Task: estimate the rev-vdW-DF2 result for the Al(C2H5)3 adsorbate on the NiAl(110) slab with mixed Al–Ni termination and a pre-existing adlayer of 6.4 CO units per nm² (0.94 nm² cell) (remark: this method missed its lab check on clean surfaces; it binds differently on the clean surface).
Answer: E_ads − E_ads(clean surface), positive if weaker 0.43 eV

Task: estimate the r²SCAN+rVV10//rev-vdW-DF2 result for H2 adsorbed on Ru(0001) precovered with 2.0 tmm per nm² (1.02 nm² cell, tmm: trimethylenemethane) (remark: the same calculation in rev-vdW-DF2 missed its lab check on clean surfaces; it may split as it lands).
Answer: E_ads − E_ads(clean surface), positive if weaker 0.12 eV